Simulation summary

GaP (#216), Si on P's site at the Ga core of the perfect 60° dislocation, Burgers vector 1/2⟨110⟩, line along ⟨110⟩, glide plane (111), core structure: glide set, with a 5/7 ring and a single period, one defect per 15.4 Å of line; r2SCAN meta-GGA; dNN(Si) at the dislocation core, q = -1: 2.37 Å; net atomic charge of Si at the dislocation core from Löwdin population analysis, charge state -1: -0.06 e; core-centre distance of the minimum-energy site, charge -1: 3.1 Å; Voronoi excess volume, before segregation, of its most favourable core site at charge -1: 15.8 %